Computed values

r²SCAN predicts that an O atom (bonded to 1 Ga and 2 Zn at 1.80 to 1.97 Å) in low-density amorphous structure of InGaZnO4 at 4.75 grams per cubic centimetre (defect-free, quenched sample 1) (remark: such values missed their lab check; a learned potential made the glass) has a ¹⁷O quadrupole coupling C_Q (eQV_zz/h) of -5.26 MHz and an asymmetry parameter of the nuclear quadrupole interaction of 0.83.